First-principles data

| compound | case | theory | remark | ⁶⁷Zn quadrupole coupling C_Q (eQV_zz/h) [MHz] | η (EFG) |
|---|---|---|---|---|---|
| amorphous InGaZnO4 with a low mass density of 5.24 g cm⁻³ | Zn atom (bonded to 3 O; to 4 O without the defect; 2.56 Å from the defect) at an O vacancy (charge 0; the missing O was bonded to 2 Ga and 1 Zn; nearest metals Ga at 1.6 Å, Ga at 1.7 Å, Zn at 2.6 Å, Ga at 3.3 Å and Zn at 3.5 Å) | DFT (r2SCAN) | such values missed their lab check; a learned potential made the glass | 44.9 | 0.80 |